First-principles data

Li3TlCl6 (space group C2/m); DFT-r2SCAN; volume 22.0 Å³ per atom
HgAsO3 (space group P-31m); r2SCAN+rVV10; density 6.91 g/cm³; cohesive energy 3.56 eV/atom
Ag$_2$Br$_6$Zr (space group C2/m); r2SCAN+rVV10; volume 29.7 Å³ per atom
HgLaMo$_2$O$_8$ (space group P$\bar{1}$), window: 120 400; DFT-r2SCAN; scattering efficiency of the strongest Raman line between 120 and 400 cm⁻¹ 79.5 10⁻⁹ per cm and steradian; scattering efficiency of all the Raman lines between 120 and 400 cm⁻¹, longitudinal ones aside 604.7 10⁻⁹ per cm and steradian; share of the strongest Raman line between 120 and 400 cm⁻¹ in the spectrum's area 6 %; highest vibration at Γ, without the longitudinal shift 954 cm⁻¹
tungsten dichloride dioxide (space group Fmm2); r2SCAN+D4 (remark: without LO-TO splitting); highest zone-center phonon frequency 796 cm⁻¹
Cl$_3$Li (space group Pnma); a learned potential, harmonic, on a structure that the potential relaxed and DFT didn't; lowest optical phonon at Γ (negative if imaginary) by a learned potential -34 cm⁻¹; highest phonon at Γ without the LO shift by a learned potential 554 cm⁻¹; lowest phonon among the waves that double the cell (negative if imaginary) by a learned potential -36 cm⁻¹; most imaginary phonon (negative, or 0 if there is none) by a learned potential -36 cm⁻¹; top of the phonon spectrum by a learned potential 554 cm⁻¹
AgCd$_2$InSe$_4$ (space group Pmn2$_1$), temperature: 300, carriers: electrons, doping: 19; DFT-r2SCAN; electrons' deformation potential 4.2 eV; electronic permittivity, as AMSET was given it 7.1
Cl$_6$In$_2$LiSc (space group Fm$\bar{3}$m); an independent-particle absorption spectrum (r2SCAN+rVV10, shifted to HSE06's gap); birefringence at 589 nm 0.000; refractive index at 589 nm 2.09; calculated height of the onset of absorption above the band gap 0.32 eV
Be$_3$CoNi (space group P4/mmm); DFT-r2SCAN; volume 8.4 Å³ per atom
sphene (calcium titanium silicate) (space group C2/c); DFT-r2SCAN; electronic permittivity 4.11; lowest optical vibration at Γ 81 cm⁻¹; highest vibration at Γ, with the longitudinal shift 1009 cm⁻¹; mean frequency of the polar vibrations 91 cm⁻¹
CaCl$_4$GeY$_2$ (space group P$\bar{3}$m1); DFT-r2SCAN; density 3.21 g/cm³; energy above competing phases 8 meV/atom; cohesive energy 4.65 eV/atom
KBaBi (space group Pnma); HSE06+D3; net magnetic moment 0.00 μB per atom